crystal  symmetry  system  theory  remark  result
InGaAlAs3  P3m1, trigonal  -  DFT-r2SCAN  -  theoretical smallest direct gap 0.654 eV
GeSi2  Imm2, orthorhombic  (001) biaxial strain, ε = +0.8%  GFN1-xTB (tight binding)  -  theoretical band gap 0.33 eV
In3AsSb2  Imm2, orthorhombic  uniaxial [100] strain of -1.5%  DFT-PBEsol  -  energy relative to the unstrained cell 1.460 meV/atom; uniaxial stress, positive in tension -0.939 GPa
Sb2Se2Te  -  atomically thin sheet, under an in-plane biaxial strain of -1.6%  GLLB-SC  -  hole mass (harmonic mean over directions) 0.243 m_e
CdZn2O3  Imm2, orthorhombic  -  DFT-PBEsol  -  lattice constant a 3.302 Å; lattice constant b 10.01 Å; lattice constant c 4.729 Å; density 6.184 g/cm³; mean distance to the nearest neighbour 2.000 Å; shortest distance from Zn to its first shell of neighbours 1.960 Å
ZrTiSi2  Pmmm, orthorhombic  -  PET-OMat-S (machine-learned potential)  without LO-TO splitting  highest zone-center phonon 372 cm-1
Nb2ReMoS8  -  atomically thin sheet  revPBE  -  work function 5.79 eV
GaAlN2  P3m1, trigonal  -  PW91  -  shear modulus (Hill average) 109.0 GPa; Young's modulus (Hill average) 271.6 GPa; elastic constant C11 334.3 GPa; elastic constant C12 114.6 GPa; elastic constant C13 85.70 GPa
Ba3HfZr2O9  Cmmm, orthorhombic  (001) biaxial strain, ε = +1.5%  DFT-PBEsol  -  lattice constant a 5.998 Å; lattice constant b 18.00 Å; lattice constant c 4.148 Å; density 6.802 g/cm³; mean distance to the nearest neighbour 2.267 Å; shortest distance from O to its first shell of neighbours 2.074 Å
Cd3Mg4O7  Imm2  +0.5% uniaxial strain along [010]  DFT-r2SCAN  -  hole mass (harmonic mean over directions) 1.514 m_e; energy relative to the unstrained cell 0.088 meV/atom; uniaxial stress, positive in tension 0.486 GPa
V2Co3Cu3  C2/m, monoclinic  -  DFT-PBE  -  theoretical band gap 0.00 eV
Nb3CN2  Pmmn, orthorhombic  (001) biaxial strain, ε = -3%  DFT-PBE  -  longest distance from C to its first shell of neighbours 2.184 Å; strain normal to the (001) plane 2.967 %